First-principles data

Calculations on the Σ3 [1$\bar{1}$0](111) symmetric tilt grain boundary in IrAl of CsCl type, doped with O on an interstitial site (solute concentration at the boundary of 1 atom/0.62 nm²) with GGA-PBEsol (remark: not checked against measurements) yield a lowest segregation energy relative to an interstitial site in bulk IrAl (negative = favored) of -2.34 eV.